We ran G0W0@r2SCAN + r2SCAN relaxation energies on a Pb dopant on a C site in 3C-SiC (remark: spin-orbit coupling matters here, and is left out; not converged with the cell's size; not checked against measurements) and found that its charge-state transition level (+/0) referenced to the VBM is 1.25 eV.

We ran LAK on r2SCAN geometries on an O atom (bonded to 1 In, 1 Ga and 2 Zn; 2.72 Å from the defect) at interstitial H (charge -1; as a hydroxyl; nearest metals Zn at 2.3 Å, Zn at 2.5 Å, Zn at 2.6 Å, In at 2.7 Å and Ga at 3.3 Å) in amorphous InGaZnO4 (remark: such values missed their lab check; a learned potential made the glass; it may ionize in a larger cell; metals trap two of the electrons, and in HSE06 such forms are almost never as stable as charge +1) and found that its electric quadrupole coupling constant C_Q of the O-17 nucleus is 1.86 MHz.